crystal; symmetry; method; result
CaMnTc2O6; Pmn2_1; r2SCAN+U; volume 11 Å³ per atom
Ba4FeO5; Immm; r2SCAN+U; "density 5.96 g/cm³; energy above competing phases 21 meV/atom"
MnFe2B4; Immm; DFT (r2SCAN); "density 6.28 g/cm³; energy above competing phases 31 meV/atom; cohesive energy 5.61 eV/atom; states at Fermi level 0.26 per eV per atom"
Rb2K2AuBi; P-6m2; r2SCAN+rVV10; volume 39 Å³ per atom
CaMoF6; Fm-3m; harmonic phonons (r2SCAN+U, with PBEsol+U's Born charges); "lowest optical phonon at Γ (negative if imaginary) by r2SCAN+U -21 cm⁻¹; highest phonon at Γ without the LO shift by r2SCAN+U 652 cm⁻¹; lowest phonon among the waves that double the cell (negative if imaginary) by r2SCAN+U -19 cm⁻¹; most imaginary phonon (negative, or 0 if there is none) by r2SCAN+U -21 cm⁻¹; top of the phonon spectrum by r2SCAN+U 660 cm⁻¹"
Na4Fe3F12; P1; r2SCAN+U; "largest atomic moment 4.04 μB; magnetisation 0.29 T; lead of parallel spins over the best other order -41 meV per magnetic atom"
ScPdZn; Cmcm; DFT (r2SCAN); "density 7.03 g/cm³; energy above competing phases -48 meV/atom; cohesive energy 3.94 eV/atom; states at Fermi level 0.53 per eV per atom"
Pb3Tc4O12; P4/mmm; DFT-PBEsol; theoretical band gap 0.0 eV